Calculated properties

- orthorhombic W₃S₂Te₂Se₂ (Imm2): r²SCAN+rVV10 energy of mixing from W3S2Se4 and W3S2Te4 in the P-6m2 structure -1.154 meV/atom